When AlCa₃N₃ [P2₁/c] is calculated with DFT-r2SCAN, the strongest Raman line is 85 cm-1, the strongest Raman line percent of area is 16, the strongest Raman line efficiency is 100 ×10⁻⁹ per cm per sr, the total Raman efficiency is 670 ×10⁻⁹ per cm per sr and the mean electronic permittivity is 5.27.
We ran DFT-r2SCAN on α-Ga4GeO8 [C2/m] and found that its strongest Raman line is 149 cm-1, its strongest Raman line percent of area is 19, its strongest Raman line efficiency is 22 ×10⁻⁹ per cm per sr, its total Raman efficiency is 120 ×10⁻⁹ per cm per sr and its mean electronic permittivity is 3.62.
When BaGeTeO₆ [P-6c2] is calculated with DFT-r2SCAN, the strongest Raman line is 712 cm-1, the strongest Raman line percent of area is 74, the strongest Raman line efficiency is 260 ×10⁻⁹ per cm per sr, the total Raman efficiency is 360 ×10⁻⁹ per cm per sr and the mean electronic permittivity is 3.26.
We ran DFT-r2SCAN on tetragonal beta-Bi₂O₃ and found that its strongest Raman line is 316 cm-1, its strongest Raman line percent of area is 25, its strongest Raman line efficiency is 980 ×10⁻⁹ per cm per sr, its total Raman efficiency is 3800 ×10⁻⁹ per cm per sr and its mean electronic permittivity is 5.71.